{"formula": "orthorhombic TiTe3Se", "sg": "Ama2", "xc": "GGA-PBEsol", "bulk modulus B [GPa]": 37}